Task: estimate the PBEsol+DMFT result for Fe₃Pd₃Mn₂ [Pmmm, No. 47] (remark: not the ground state).
Answer: largest paramagnetic-state d-shell local moment at long times 3.860 Bohr magnetons and maximum equal-time d-shell moment 3.961 Bohr magnetons

Task: estimate the PBEsol+DMFT result for RhAg₃Pd₂ [P4/mmm, No. 123].
Answer: largest paramagnetic-state d-shell local moment at long times 0.420 Bohr magnetons, maximum equal-time d-shell moment 1.277 Bohr magnetons and ratio of the quasiparticle effective mass to the band mass 1.422